Calculated properties

When MgZnS₂ (P-4m2, No. 115) (bands: hse06, direction: fastest, kelvin: 300, field: 100, length: 50, alpha: 0.42) is calculated with ensemble Monte Carlo (on r2SCAN's valleys corrected by HSE06, with an input set by hand) (remark: with an input chosen by hand), the transient electron drift velocity averaged over the initial 50 nm at 100 kV/cm is 1.59 10⁷ cm/s and the longitudinal electron mobility (∥ E, Monte Carlo) is 330 cm²/(V s).
We ran r2SCAN0 on CaHgO₂ (Cmcm, No. 63) and found that its high-frequency dielectric constant is 2.99, its min. optical phonon freq. (Γ point) is 4 cm^-1 and its maximum zone-center phonon frequency with LO-TO splitting is 770 cm^-1.